Computed values

Ba2MgBi2 in Cmc21; PET-OMat-S (machine-learned potential) (remark: without LO-TO splitting); ω_max(Γ): 202 cm-1
Cd2Hg3Te5 in I-4m2; Stillinger-Weber (force field) (remark: without LO-TO splitting); ω_max(Γ): 193 cm-1
cubic WC; WC (remark: without LO-TO splitting); ω_max(Γ): 413 cm-1
CsNa2P in Fm-3m, no. 225; DFT-LDA (remark: without LO-TO splitting); ω_max(Γ): 148 cm-1
In3N2Sb in P31m, no. 157; PET-OMAD-S (machine-learned potential) (remark: without LO-TO splitting); ω_max(Γ): 518 cm-1
Cd2Al2Te4Se in P-3m1, no. 164; PET-OMat-S+D3(BJ) (machine-learned potential) (remark: without LO-TO splitting); ω_max(Γ): 393 cm-1
MnRu5Ga4 in P4/mmm, no. 123; r2SCAN meta-GGA (remark: without LO-TO splitting); ω_max(Γ): 283 cm-1
Hg6S3Se2Te in R3m, no. 160; Stillinger-Weber (force field) (remark: without LO-TO splitting); ω_max(Γ): 338 cm-1
PdZnIn4 in P4/mmm; DFT (PBEsol) (remark: without LO-TO splitting); ω_max(Γ): 171 cm-1
Mn2N in P-31m; HSE06 hybrid DFT (remark: doubtful; without LO-TO splitting); ω_max(Γ): 484 cm-1
YWP3 in Cmcm, no. 63; SevenNet-l3i5 (machine-learned potential) (remark: doubtful: it relaxed to a cell whose proportions differ from the given one's by over 8%; without LO-TO splitting); ω_max(Γ): 578 cm-1
TiCo2Sn in P4/mmm, no. 123; DFT (PBEsol) (remark: without LO-TO splitting); ω_max(Γ): 272 cm-1
Hf2PtNiSi2 in R3m, no. 160; PET-OMat-S (machine-learned potential) (remark: without LO-TO splitting); ω_max(Γ): 314 cm-1
CdZn2SeTe2 in P3m1, no. 156; r2SCAN meta-GGA (remark: without LO-TO splitting); ω_max(Γ): 195 cm-1
Fe2Mn in Immm, no. 71; MACE-MPA-0 (machine-learned potential) (remark: not the ground state; without LO-TO splitting); ω_max(Γ): 197 cm-1
Ba2FeTaO6 in P4/mmm, no. 123; MACE-MPA-0 (machine-learned potential) (remark: not the ground state; without LO-TO splitting); ω_max(Γ): 652 cm-1